First-principles data

Compound; Symmetry; Theory; Remark; Density of electronic states g(E) within roughly 0.4 eV on either side of the Fermi level [states/eV per atom]
Co8SiGe3; P-6m2; r²SCAN; doubtful: the average over energy may be far from the value at the Fermi level itself, and can even change the other way; 0.959
Ta3WSi2; C2; r²SCAN; -; 0.575